DFT results

| Crystal | Symmetry | Case | Method | Remark | Result |
|---|---|---|---|---|---|
| amorphous phase of Nb$_2$O$_5$ | - | one He atom, at one cell's lowest site, centred 3.05 Å from the nearest atom of the undisturbed glass, closest contact He to O 3.06 Å | r2SCAN+rVV10 | not checked against measurements; a learned potential made the glass | energy of solution from the gas phase (negative if energetically favourable) -0.05 eV; zero-point correction to the dissolution energy 0.02 eV |
| ruthenium interstitial in amorphous HfO$_2$ | - | charge +2, Fermi level at mid-gap, mean over cells' lowest sites | r2SCAN+rVV10 on r2SCAN geometries | not checked against measurements; a learned potential made the glass | incorporation energy with respect to bulk Ru 2.49 eV; solution energy relative to an isolated Ru atom -4.18 eV |
| CoSi$_2$ | Fm$\bar{3}$m, No. 225 | tungsten incorporated on the silicon sublattice, rich limits set by the pure elements or spontaneous vacancies, ignoring other compounds | PBEsol on r2SCAN geometries | not checked against measurements | E$_{sol}$(W), Co-rich, μ_W = E$_{bulk}$(W) 0.28 eV; E$_{sol}$(W), Si-rich, μ_W = E$_{bulk}$(W) 1.15 eV |
| a-SiC:H with 42 at.% H (modeled as Si$_{40}$C$_{44}$H$_{60}$) | - | one Ar atom, at one cell's lowest site, centred 2.3 Å from the nearest atom of the undisturbed glass, closest contact Ar to H 2.39 Å | r2SCAN on r2SCAN+rVV10 geometries | not checked against measurements; the glass is a bond-switching model | energy of solution from the gas phase (negative if energetically favourable) 0.29 eV |
| TiSi$_2$ | Fddd, No. 70 | hafnium incorporated on the silicon sublattice | PBEsol on r2SCAN geometries | not checked against measurements | defect formation energy of dissolved Hf, chemical potentials fixed by bulk Hf and bulk Si 1.57 eV |
| OsAl | Pm-3m | H trapped at a vacancy of Al, H next to 1 Os and 3 Al, one Os atom moved from its own site to a site of Al, including the vacancy's formation, H taken from H2 gas, removed Al referred to the pure element | r2SCAN meta-GGA | not checked against measurements | solution energy E$_{sol}$ excluding zero-point energy 2.91 eV; E$_{sol}$ (with ZPE) 2.98 eV |
| organosilicate glass (SiCOH) with CH3/Si = 1 (Si$_{22}$C$_{22}$O$_{33}$H$_{66}$ model) | - | one NH3 molecule, at one cell's lowest site, centred 2.51 Å from the nearest atom of the undisturbed glass, closest contact H to O 2.35 Å | r2SCAN+rVV10 | not checked against measurements; the glass is a bond-switching model | energy of solution from the gas phase (negative if energetically favourable) -0.47 eV; zero-point correction to the dissolution energy 0.06 eV |
| Nb$_4$N$_3$ | I4/mmm, No. 139 | aluminum incorporated on the niobium sublattice, the lowest of the inequivalent sites | optB86b-vdW on r2SCAN geometries | not checked against measurements | defect formation energy of dissolved Al, chemical potentials fixed by bulk Al and bulk Nb 0.87 eV |